Q: What does PBEsol give for BaZnO$_2$ in P3$_1$21, trigonal (-2.4% [0001] uniaxial strain)?
A: The ε$_s$ is 14.1.

Task: estimate the r²SCAN+D3(BJ)-ATM result for MgB$_2$C$_2$ in Pnnm, orthorhombic ([010], [001] shear strain component = +5.4%).
Answer: ε$_s$ 12.0

Q: What does PBEsol give for CsNaLiF3 in I4mm?
A: The ε$_s$ is 16.4.

Task: estimate the PBEsol result for LiCaBN$_2$ in I$\bar{4}$m2, tetragonal.
Answer: ε$_s$ 11.1

Task: estimate the r2SCAN result for ordered Rb$_{0.5}$K$_{0.5}$BrF in Cmcm, orthorhombic (under biaxial strain of -1.5% in the (100) plane).
Answer: ε$_s$ 7.7

Q: What does PBEsol give for HfTiSi2S8 in I-4m2 (remark: doubtful)?
A: The ε$_s$ is 18.6.

Q: What does r2SCAN give for YAP (YAlO$_3$) (+2.4% [100] uniaxial strain, lateral dimensions fixed)?
A: The ε$_s$ is 17.5.
Experimentally, unstrained YAlO3 (Pnma) has a static permittivity of 15.7 (at microwave frequency).

Q: What does r2SCAN give for Rb$_6$OTe$_2$ in Fm$\bar{3}$m, cubic?
A: The ε$_s$ is 8.7.

Q: What does PBEsol give for NaSbSSe in R3m, rhombohedral (remark: doubtful)?
A: The ε$_s$ is 52.1.

Q: What does PBEsol give for Be2ZnCdS4 in Pm (on the lattice of Be2ZnCdSe4)?
A: The ε$_s$ is 10.9.

Q: What does r²SCAN+D3(BJ) give for AlPS2Se2 in C2?
A: The ε$_s$ is 7.7.

Task: estimate the r²SCAN+D3(BJ) result for ordered In$_{0.4}$Al$_{0.6}$N in R3m, rhombohedral (under biaxial strain of +2% in the (0001) plane).
Answer: ε$_s$ 10.1

Q: What does PBEsol give for ordered Sr$_{0.5}$Ca$_{0.5}$TiO$_3$ in R3, rhombohedral?
A: The ε$_s$ is 18.2.
In experiments on Sr0.5Ca0.5TiO3 (alloy), the static permittivity is 236 (ceramic, at 1.2 GHz).

Task: estimate the r²SCAN+D3(BJ)-ATM result for NiAs-type MgTe in P63/mmc (+1.5% biaxial strain in the (0001) plane).
Answer: ε$_s$ 18.5
When unstrained MgTe (β, wurtzite, P63mc) is measured, the static permittivity is 6.1.

Q: What does PBEsol give for Li$_2$HgSiS$_3$Se in Cm, monoclinic?
A: The ε$_s$ is 10.6.

Q: What does PBEsol give for CsAcTeSe in R3m, rhombohedral (+1% [11$\bar{2}$0] uniaxial strain)?
A: The ε$_s$ is 12.1.

Q: What does PBEsol give for 2H-AgAlO$_2$?
A: The ε$_s$ is 10.8.

Task: estimate the PBEsol result for Mg2CuAlSe4 in I-42m.
Answer: ε$_s$ 8.6

Task: estimate the PBEsol result for Al$_2$CS in P$\bar{4}$m2, tetragonal.
Answer: ε$_s$ 10.8

Q: What does r2SCAN give for ordered K$_{0.4}$Na$_{0.6}$H in C2/m, monoclinic?
A: The ε$_s$ is 8.2.

Task: estimate the r²SCAN+D4 result for CsInO$_2$ in R$\bar{3}$m, rhombohedral.
Answer: ε$_s$ 13.3

Q: What does r²SCAN+D3(BJ) give for ordered Mg$_{0.75}$Cd$_{0.25}$O in Pmmm, orthorhombic (+1.5% [100] uniaxial strain)?
A: The ε$_s$ is 16.3.

Q: What does PBEsol give for InAl2N3 in I-4m2 (+1% biaxial strain in the (001) plane, other dimensions held)?
A: The ε$_s$ is 10.4.

Q: What does r2SCAN give for FrAgCu2Te2 in C2/m?
A: The ε$_s$ is 7.1.

Q: What does PBEsol give for ordered Mg$_{0.4}$Zn$_{0.6}$S$_{0.2}$Te$_{0.8}$ in R3m, rhombohedral (+1.5% (11$\bar{2}$0) biaxial strain, out-of-plane dimension fixed) (remark: doubtful)?
A: The ε$_s$ is 10.3.

Q: What does PBEsol give for CsKH2S2 in Pm?
A: The ε$_s$ is 9.4.

Task: estimate the PBEsol result for Sc$_4$S$_3$O$_4$ in Amm2, orthorhombic.
Answer: ε$_s$ 27.3

Q: What does PBEsol give for Ac$_2$SeSBr$_2$ in P$\bar{4}$m2, tetragonal?
A: The ε$_s$ is 13.0.

Task: estimate the r2SCAN result for Au$_2$HPS$_4$ in P1, triclinic (under biaxial strain of +3% in the (001) plane).
Answer: ε$_s$ 5.2

Task: estimate the PBEsol result for BaAgSi$_2$P$_3$ in P2$_1$/m, monoclinic (in the BaCuSi$_2$P$_3$ lattice) (remark: doubtful).
Answer: ε$_s$ 17.2

Task: estimate the PBEsol result for LiMg$_2$AlTe$_4$ in I$\bar{4}$2m, tetragonal (P = 1.5 GPa).
Answer: ε$_s$ 8.0

Q: What does r2SCAN give for rock-salt CaO (+0.8% [110] uniaxial strain)?
A: The ε$_s$ is 14.2.
Measurements on unstrained CaO (Fm-3m) find a static permittivity of 11.8 (ceramic, at 1 MHz).